Calculated properties

Task: estimate the GGA-PBEsol result for Ge_i diffusion in anatase titanium dioxide (path: the lowest for long-range travel, charge +4) (remark: not checked against measurements).
Answer: lowest eigenvalue of the saddle-point elastic dipole tensor relative to the orientation-averaged ground state (positive for lattice expansion) -3.8 eV, intermediate principal component of the activation elastic dipole, saddle point minus orientation-averaged ground state (positive if it expands the crystal) -1.4 eV and max. principal value of the migration dipole tensor, transition state minus orientational average of the ground state (> 0 for expansion) 2.8 eV

Task: estimate the HSE06 on r2SCAN+rVV10 geometries result for an unsupported (100) nanosheet comprising 8 cationic layers of t-HfO2 (P42/nmc) (indices defined for lattice constants 3.6, 3.6, 5.2 Å, nothing adsorbed) (remark: not checked against measurements; the film left that phase as it relaxed, and what it became depends on the search).
Answer: surface excess energy per unit area relative to the parent crystal, averaged over both sides 1.169 J/m^2, E − E(bulk monoclinic P21/c) 490.1 meV per cation and absolute vacuum-level difference between the two surfaces 0.00 eV

Task: estimate the ωB97X-D3(BJ) result for gaseous AlH3(thf)⁺ (doublet, cation of: trihydrido(tetrahydrofuran)aluminium).
Answer: max. Hirshfeld spin on one terminal H atom at the central Al 0.34 and Hirshfeld spin population on the tetrahydrofuran ligand 0.02

Q: What does r2SCAN ΔSCF give for a F–S defect pair (F_i–S_Si) in diamond cubic silicon (charge +1, atom: F with 1 Si at 1.62 Å, part of the defect) (remark: such values missed their lab check, which had only other elements; one k-point can split like atoms by about 0.3 eV)?
A: The ΔE_B(F 1s) relative to F_i (q = +1) is -2.09 eV, the initial-state term of ΔE_B(F 1s) (reference: interstitial F, defect charge +1) is -2.23 eV and the final-state contribution to the F 1s core-level shift relative to interstitial F in charge state +1 is 0.14 eV.

Q: What does harmonic transition-state theory on optB88-vdW//rev-vdW-DF2 give for the reaction RuO(MeCp)* → RuO* + (MeCp)* on Ru(0001) (remark: the same calculation in rev-vdW-DF2 missed its lab check on barriers; DFT didn't follow the whole path)?
A: The log10 of the forward rate coefficient in s⁻¹ at 200 °C is 0.2, the log10 of the forward rate coefficient in s⁻¹ at 300 °C is 2.3, the log10 of the forward rate coefficient in s⁻¹ at 400 °C is 3.8 and the log10 of the reverse reaction rate per site in s⁻¹ at unit coverages and 300 °C is 1.3.

Task: estimate the RPBE//rev-vdW-DF2 result for the reaction cyclo[CH(SiCl3)CHCHCHCH]* → (Cp)* + SiCl3* on Ni/Si-terminated NiSi(111) (remark: not checked against measurements).
Answer: reaction energy E_rxn, non-interacting separate adsorbates -0.57 eV

Q: What does r²SCAN give for a substitutional S impurity at the O site (S_O) in c-indium oxide (net spin moment: 0 μB for charge +2, 1 μB for charge +1) (remark: one charge is never the lowest (negative U); the host also self-traps holes; such barriers missed their lab check, and real ones can be far lower)?
A: The classical thermal barrier for hole capture from the 1D configuration-coordinate model, starting charge state +1 is 0.17 eV.

Task: estimate the r2SCAN+rVV10 result for the reaction La-O + HF → La-F + H-O of one molecule with one La-O bond in amorphous La2O3 (at one 2.39 Å bond picked for a low transition state and for a low product, with the attacked La bonded to 6 O, and the leaving O to 3 La at angles of 105° and 106° to the bond, in the product) (remark: a learned potential made the glass; other bonds change too; the molecule falls apart with no barrier; the attacked bond doesn't fully break).
Answer: Bader atomic charge Q of the attacked lanthanum centre 2.14 e, Bader charge on the leaving O atom -1.41 e, QTAIM charge of the molecule's F atom -0.83 e and Bader charge on the transferred H atom 0.64 e

Q: What does transition-state theory on r2SCAN+rVV10 give for the reaction O-H* + Ru(tmm)(CO)3 → O-Ru(CO)3(tmm·H)* (Ru(tmm)(CO)3 = tricarbonyl(trimethylenemethane)ruthenium) at a full inhibitor layer of (dimethylamino)trimethylsilane (bound by SiMe3(NMe2) + H* → SiC3H9* + C2H7N; 2.8 per nm²), less one molecule per cell, on non-crystalline SiO2 with 4.1 surface OH groups per square nanometer (surface cell area 1.45 nm², p = 10 Pa) (remark: not checked against measurements; one patch of a glass that a learned potential made; the product can fall back, so it assumes a further step that takes 1 s; the slab has a lower form; with estimated vibrations)?
A: The base-10 logarithm of the per-site net rate in s⁻¹ at 150 °C, assuming no competing reactions is -13.8, the base-10 logarithm of the per-site net rate in s⁻¹ at 250 °C, assuming no competing reactions is -13.3 and the base-10 logarithm of the per-site net rate in s⁻¹ at 350 °C, assuming no competing reactions is -13.4.

Task: estimate the LDA on r2SCAN+rVV10 geometries result for an unsupported (101) nanosheet comprising 6 cationic layers of t-HfO2 (P42/nmc) (indices based on a 3.6 × 3.6 × 5.2 Å unit cell, no adsorbates, 2 Lu_Hf + 1 V_O per 45 Å² cell, dopants at the slab center) (remark: not checked against measurements; includes the doped film's leaving its phase).
Answer: solution energy (taking up bixbyite Lu2O3 and giving off monoclinic HfO2) -0.344 eV per Lu and unsigned change in vacuum-level step relative to the undoped film 0.21 eV

Q: What does r²SCAN give for a Zn atom (neighbours O at 1.98, 2.00, 2.01 and 2.19 Å; H at 1.66 Å; nearest metal Ga at 3.02 Å; 1.66 Å from the defect) at interstitial H (charge 0; as H on metal; nearest metals Zn at 1.7 Å, Ga at 1.9 Å, In at 2.9 Å, Ga at 3.1 Å and In at 3.1 Å) in non-crystalline In–Ga–Zn oxide with [In]:[Ga]:[Zn] = 2:2:1 (remark: a learned potential made the glass; the structure isn't a minimum in HSE06; the isotropic part lacks core polarization; this form is never the stable one in HSE06)?
A: The isotropic value of the ⁶⁷Zn hyperfine A tensor is -23.8 MHz, the smallest-magnitude ⁶⁷Zn A-tensor principal component is -0.1 MHz, the ⁶⁷Zn hyperfine tensor eigenvalue of second-largest magnitude is -34.2 MHz and the principal ⁶⁷Zn HFCC (largest in magnitude) is -37.0 MHz.

Q: What does ωB97M-V/SMD//B3LYP-D4 give for aqueous hydrolysis of the silicon–nitrogen bond by H2O in silicon nitride modeled as the SiF3-NHSiH3 cluster (microsolvated by 3 additional waters, in pure water, associative channel) (remark: this method missed its lab check)?
A: The electronic energy of the reactant complex relative to the isolated reactants is -23.7 kJ mol⁻¹, the ΔE_elec of TS1 (Si-O formation) vs. separated reactants is -24.5 kJ mol⁻¹, the E_el(INT1, adduct) − E_el(separated reactants) is -44.3 kJ mol⁻¹, the electronic energy of TS2 (H transfer) relative to the separated reactants is -37.9 kJ mol⁻¹, the relative electronic energy of the second intermediate (adduct, separated reactants set to zero) is -50.2 kJ mol⁻¹ and the ΔE(TS3, H transfer) relative to isolated reactants is -39.9 kJ mol⁻¹.

Task: estimate the RPBE//rev-vdW-DF2 result for Co(CO)4 adsorbed on CoAl(110) exposing both Al and Co atoms (remark: the same calculation in rev-vdW-DF2 missed its lab check on binding energies; some starts fell apart, so it may be short-lived).
Answer: ΔG_ads (harmonic approximation, 200 °C, 10 Pa) -0.95 eV, ΔG_ads (harmonic approximation, 300 °C, 10 Pa) -0.65 eV and ΔG_ads (harmonic approximation, 400 °C, 10 Pa) -0.36 eV

Q: What does HSE06 (relaxed in HSE06) give for a peroxide defect formed by hole self-trapping (charge state +2) in low-density a-InGaZnO4 (5.53 g/cm³) (mean across valence-band-edge sites) (remark: a learned potential made the glass; not checked against measurements, and a related check on crystals missed)?
A: The effective U of the defect is -0.64 eV.

Q: What does PBEsol ΔSCF on r2SCAN+rVV10 geometries give for a surface Al atom (bonded to 6 Ru and 4 Al, and to Al of the adsorbate; 0.1 Å below the adsorbate-free surface's top heavy atom) beside intact adsorbed AlEt3 on bare RuAl(110) (coverage 1.00 per nm²) (remark: its lab check passed, but had no case like this; its calibration, in a metal, may not carry over)?
A: The E_B(Al 2p3/2) (E_F = 0, calibrated to one experimental line) is 71.83 eV.

Q: What does CCSD(T)//PBE0-D3(BJ) give for the gas-phase reaction TiCp(OMe)3 → Ti(OMe)3 + Cp (remark: not checked against measurements)?
A: The reaction enthalpy for bond cleavage at 298 K is 309.9 kJ mol⁻¹.

Q: What does LAK on r2SCAN geometries give for an O atom (bonded to 4 In; 2.86 Å from the defect) at an O vacancy holding two H (charge +2; as one H on metal and a hydroxyl; the missing O was bonded to 2 In and 2 Ga; nearest metals Ga at 2.0 Å, In at 2.2 Å, Ga at 2.2 Å, In at 2.7 Å and Ga at 3.4 Å) in amorphous ternary oxide containing indium and gallium in a mole ratio of 3 to 1 (remark: such values missed their lab check; a learned potential made the glass)?
A: The NQCC C_Q for ¹⁷O is -2.55 MHz.

Task: estimate the transition-state theory on ωB97M-V//r2SCAN+rVV10 result for the reaction O-H* + GaMe3 → O-GaMe2* + CH4 (GaMe3 = trimethylgallium) on non-crystalline Al2O3 with 7.2 surface OH groups per square nanometer (surface cell area 1.11 nm², p = 10 Pa) (remark: not checked against measurements; one patch of a glass that a learned potential made; the slab has a lower form).
Answer: E_A (Arrhenius) for volatile product desorption at 250 °C 0.09 eV and base-10 logarithm of the product desorption rate constant in s⁻¹ at 250 °C 11.6

Q: What does transition-state theory on rev-vdW-DF2//r2SCAN+rVV10 give for tetrakis(dimethylamido)hafnium adsorbed on a full inhibitor layer of bis(dimethylamino)dimethylsilane (bound by SiMe2(NMe2)2 → SiC4H12N* + C2H6N*; 1.3 per nm²) on clean TiSi2(001) with the C54 structure (surface cell area 1.57 nm², p = 10 Pa) (remark: not checked against measurements; the slab has a lower form; with estimated vibrations)?
A: The log10(θ) at adsorption-desorption equilibrium for the intact molecule, 250 °C, reactions ignored is -10.2.

Q: What does r2SCAN+rVV10 give for the band of the antisymmetric Si-N stretch of N bonded to two C and Si (one mode per cell) at the reacting site after the step N-H* + SiMe2(NMe2)2 → N-SiMe(NMe2)2* + CH4 on (0001) surface of β-Si3N4 bearing 6.0 NH2 and 6.0 NH per square nanometer (computational cell 1.5 nm² in area) (remark: such values missed their lab check in r2SCAN+rVV10; the product may have lower forms)?
A: The harmonic wavenumber is 672 1/cm and the harmonic frequency of the deuterated isotopologue (D replacing H) is 571 1/cm.

Task: estimate the transition-state theory on r2SCAN+rVV10 result for one H2O molecule in organosilicate glass (SiCOH) with CH3/Si = 2/3 (Si27C18O45H54 model) (remark: not checked against measurements; the glass is a bond-switching model; may hold only below about 10^5 Pa; uncertain by an order of magnitude or more; a real film may be far more permeable; in some cells a lower path may be missing, or the top is approximate, as no saddle converged).
Answer: log10 P (P in mol m⁻¹ s⁻¹ Pa⁻¹, dilute gas, 25 °C, median of 5 cells) -13.3

Task: estimate the GGA-PBEsol result for La,Ga-codoped polar orthorhombic (Pca2_1) Hf0.5Zr0.5O2 with La on 6.25% and Ga on 6.25% of the cation sites and compensating vacancies on 3.12% of the O sites (relaxed lattice parameters and positions (zero stress), one Hf14Zr14La2Ga2O62 SQS, no configurational averaging).
Answer: tr(ε^S)/3 (static, relative) 24.4, static dielectric constant along the long a axis at fixed strain 22.5, clamped static relative permittivity along b 24.7 and low-frequency dielectric constant along [001], the polar axis, at constant strain 26.1

Q: What does transition-state theory on PBE0-D3(BJ) with Lindemann falloff give for the gas-phase reaction Pt(MeCp)(CH3)3 → Pt(CH3)2 + cyclo[C(CH3)CH(CH3)CHCHCH] (remark: the same calculation in ωB97M-V missed its lab check on main-group rates)?
A: The log10(k/s⁻¹) at 300 °C and 100 Pa N2 is -4.6.

Task: estimate the scalar-relativistic ωB97M-V result for an isolated system of one neutral phosphorus atom and one neutral palladium atom (ΔE = E_pair − ΣE_atom, lowest electronic state identified) (remark: not checked against measurements).
Answer: E_int at R = 2 Å -1.726 eV

Q: What does PBEsol (partly with r2SCAN force constants) + T-matrix and Boltzmann transport give for a substitutional Ge impurity at the B site (Ge_B) in c-boron arsenide (defects of charge +1 at 1 × 10²⁰ cm⁻³, no scattering by free electrons or holes) (remark: the same calculation in r2SCAN missed its lab check on dopants that give free carriers; from a small supercell, whose images affect the defect strongly)?
A: The lattice thermal conductivity κ_L at room temperature in the mass-only approximation for defect scattering is 236 W m-1 K-1 and the phonon thermal conductivity at room temperature with defect-induced force-constant changes but no mass difference is 280 W m-1 K-1.

Q: What does LC-ωPBE-D3(BJ)/SMD//B3LYP-D4 give for Ge-H bond cleavage in Ge(GeH3)2(SiH3)-H (a cluster model of SiGe) by F⁻ in aqueous solution (reactants plus 3 explicit H2O, etchant conc. 1 M, direct non-adduct route) (remark: this method missed its lab check)?
A: The G(reactant complex) − G(separated reactants) at 25 °C is 33.9 kJ mol⁻¹, the free energy change at 25 °C from the separate reactants to the transition state for Ge-F bond making, Ge-H bond breaking and H transfer is 182.0 kJ mol⁻¹ and the ΔG of the product complex vs. separated reactants (25 °C) is 78.5 kJ mol⁻¹.

Task: estimate the RPBE//rev-vdW-DF2 result for H abstraction from adsorbed AlH2(N(CH3)3), giving AlH(N(CH3)3)* + H*, on Ir(111) (remark: this method puts whole depositions too far uphill; a bond is so stretched that an adsorbate may be little more than its pieces).
Answer: reaction energy E_rxn, non-interacting separate adsorbates -0.04 eV

Q: What does transition-state theory on r2SCAN-D4//PBE0-D3(BJ) give for the gas-phase reaction SnMe3(NHiPr) → SnMe3(NH2) + propene (remark: not checked against measurements)?
A: The log10[k∞(200 °C)/s⁻¹] is -14.6, the log10[k∞(300 °C)/s⁻¹] is -9.7 and the log10[k∞(400 °C)/s⁻¹] is -6.3.

Task: estimate the LDA on r2SCAN+rVV10 geometries result for an unsupported (112) nanosheet comprising 8 cationic layers of t-Hf0.5Zr0.5O2 (P42/nmc) (3.6 x 3.6 x 5.2 Å reference cell for hkl, interleaved Hf and Zr planes, top and bottom surfaces each with 5 H2O adsorbed per 37 Å² cell) (remark: not checked against measurements).
Answer: bulk energy difference ΔE, parent phase minus monoclinic (P21/c) phase 84.7 meV per cation

Task: estimate the PBEsol on rescaled r2SCAN geometries result for a pair of substitutional molybdenum (replacing copper) and interstitial hydrogen atoms in copper [Fm-3m, No. 225] (108-site supercell, pair separation 3.22 Å, 3 common host neighbors, H coordinated by 6 Cu) (remark: not checked against measurements).
Answer: pair binding energy (positive when binding is favorable) -0.119 eV

Task: estimate the PBE0-D3(BJ)//ωB97X-D3(BJ) result for the gas-phase dissociative ionization e⁻ + MoCl5(OMe2) → MoCl4(OMe2) + Cl⁺ + 2 e⁻ (remark: not checked against measurements).
Answer: thermochemical reaction threshold ΔE(0 K) 14.76 eV

Q: What does RPBE//rev-vdW-DF2 give for the loss of one H atom from adsorbed CNH2 to the Mo(321) surface, leaving CNH* and H*?
A: The forward activation barrier from the adsorbed reactant is 0.99 eV.